Simulation summary

At the r2SCAN ΔSCF on r2SCAN+rVV10 geometries level, a C atom (in C7H9MgO3; bonded to H and 2 C; C-C 1.37 to 1.44 Å) of the adsorbed product of the step O-Mg(EtCp)* + O3 → O-Mg(EtCpO3)* (earlier: Mg(EtCp)2 binds at O-H and loses EtCp as EtCpH) on silanol-terminated SiO2 (α-cristobalite, (101) face) with 4.9 single ≡Si–OH sites per nm² (coverage 0.61 per nm²) (remark: not checked against measurements; the product may have lower forms) shows a core-level C 1s binding-energy shift (relative to C bonded to H, 2 C and Mg in gaseous Mg(EtCp)2, C-C 1.42 Å, C-Mg 2.32 Å) of 0.41 eV, an initial-state part of the C 1s shift (relative to C bonded to H, 2 C and Mg in gaseous Mg(EtCp)2, C-C 1.42 Å, C-Mg 2.32 Å) of 0.87 eV and a final-state (screening) part of the C 1s shift (relative to C bonded to H, 2 C and Mg in gaseous Mg(EtCp)2, C-C 1.42 Å, C-Mg 2.32 Å) of -0.46 eV.
According to HSE06 ΔSCF on r2SCAN+rVV10 geometries, a C atom (in a molecule with no bond to the surface; bonded to H, 2 C and Ru; one of 8 alike) of intact adsorbed Ru(EtCp)2 on hydroxylated monoclinic HfO2(-111), with 2.3 terminal OH and 2.3 bridging OH per nm² (coverage 0.76 per nm²) (remark: not checked against measurements) has a core-level C 1s binding-energy shift (relative to C bonded to H, 2 C and Ru in gaseous Ru(EtCp)2, a mean over 8 such atoms) of -0.28 eV.